r2SCAN+rVV10 gives TlCl<sub>3</sub> [R-3c] a B<sub>0</sub> of 31 GPa.
r2SCAN+rVV10 predicts that CaGa<sub>15</sub>Sb<sub>15</sub>Te [R3m] has a formation energy of -0.23 eV per atom.